| compound | space group | case | theory | computed band gap [eV] | measured |
|---|---|---|---|---|---|
| Cd2S2TeZn | P3m1 | under uniaxial strain of +1.5% in the [1-100] direction | HSE12s | 0.54 | - |
| NiPt2Zn | Pmmm | antiferromagnetic order between adjacent (100) planes | r2SCAN | 0.00 | - |
| niobium | Im-3m | under uniaxial strain of -3% in the [001] direction | rev-vdW-DF2 | 0.00 | unstrained Nb (Im-3m): band gap 0 eV (a metal, no gap) |
| magnesium cyanamide | R-3m | under uniaxial strain of -3% in the [0001] direction | GW (G₀W₀@PBE) | 6.12 | - |
| In2Al3NP4 | R3m | on the lattice of Ga2Al3NP4 | evGW0@r2SCAN | 0.77 | - |
| InLaSr2Te4 | P2/m | - | B1WC | 0.73 | - |
| CdPb2SnTe4 | R3m | at a pressure of 1.5 GPa | HSE06 | 0.45 | - |
| AuIn | Pnma | +3.6% uniaxial strain along [100], other dimensions held | HSE06 | 0.00 | unstrained AuIn (phase not stated): band gap 0 eV (a metal, no gap) |
| Pt5Sn2 | P4/mmm | +2% uniaxial strain along [110], other dimensions held | HSE06 | 0.00 | - |
| MnAl | Pm-3m | +1.6% biaxial strain in the (001) plane | HSE06 | 0.00 | - |
| C5TiV4 | R-3m | at a pressure of 1.5 GPa | AM05 | 0.00 | - |
| Nb2Se8TaW | Pmm2 | - | HSE06+D3(BJ) | 0.00 | - |
| Cu2GeMnS4 | I-42m | +2% (001) biaxial strain, out-of-plane dimension fixed | PBEsol+DMFT | 1.18 | unstrained Cu2GeMnS4 (Pmn21): band gap 1.9 eV |
| Au4CoGa | Cmmm | - | r2SCAN+rVV10 | 0.00 | - |
| ordered Hg0.4Mg0.6S0.8Se0.2 | R3m | +1.5% shear, axes [11-20] and [0001] | HSE06 | 1.51 | - |
| Cd2Pb3Sn3S8 | Pmm2 | - | optB88-vdW | 0.00 | - |
| Mg3Zn2Se2Te3 | Imm2 | - | PBEsol | 1.60 | - |
| S2SbSnY4 | P2/m | biaxially strained by -0.8% in the (010) plane | PBEsol | 0.00 | - |
| PbSe2Sr | P4/mmm | - | MGGAC | 1.39 | - |
| Pd2Co3Pt2Ni | I-4m2 | on the lattice of Fe2Co3Pt2Ni | HSE12 | 0.00 | - |
| N2OZr2 | Cmc2_1 | same cell size and shape as Ti2N2O | PBEsol | 0.70 | - |
| O3PbZn2 | Immm | - | HSE06 | 2.77 | - |
| Ga7AlTe2Se6 | P3m1 | +2% uniaxial strain along [1-100] | AK13 | 1.53 | - |
| W2TiS5Te | Cm | +0.5% biaxial strain in the (001) plane | HSE06+D3 | 0.73 | - |